CaZn2 (#191), at a pressure of 3 GPa by PBEsol -> DOS within ~0.2 eV of EF 0.654 states/eV per atom, mean carrier speed at the Fermi energy 5.892 10⁵ m/s